DFT results

When LuCoO2 (space group R-3m) is calculated with r2SCAN+U shifted to the HSE06 gap, the refractive index at 589 nm (E ⊥ c) is 3.18 and the RI at 589 nm (along c) is 2.20.
When tetragonal Y4MgRh5 (space group P4/mmm) is calculated with r²SCAN, the imaginary part of the dielectric constant due to interband transitions at 3 eV is 8.6 and the imaginary part of the dielectric constant due to interband transitions at 5 eV is 9.2.
When tetragonal ZnIn2Te4 (space group I-42m) is calculated with r2SCAN+rVV10, the average Bader charge of Zn is 0.57 e, the average Bader charge of In is 0.81 e and the average Bader charge of Te is -0.55 e.
We ran r²SCAN on monoclinic Cs2TlLaF6 (space group P21/c) and found that its 5p-projected electron count per Cs site in the occupied bands is 5.9, its occupied Cs 5p band centre relative to the VBM is -6.25 eV, its 6s-projected electron count per Tl site in the occupied bands is 1.9, its occupied Tl 6s band centre relative to the VBM is -1.96 eV, its 6p-projected electron count per Tl site in the occupied bands is 0.4 and its occupied Tl 6p band centre relative to the VBM is -2.99 eV.
We ran r²SCAN on cubic Li7Mg (space group Fm-3m) and found that its electronic density of states at the Fermi level N(EF) is 0.50 per eV per atom.
We ran r²SCAN on cubic Ca3YAs3 (space group P213) and found that its valence-band separation Ev1 − Ev2 is 0.00 eV.
When tetragonal ZrCu4Si2 (space group P42/mnm) is calculated with r²SCAN, the real part ε1 of the complex permittivity for 633 nm light is -0.02 and the imaginary part of the dielectric function at 633 nm is 16.
When KAgCoCl6 (space group C2) is calculated with r2SCAN+U+rVV10, the electron effective mass m* is 16.00 mₑ.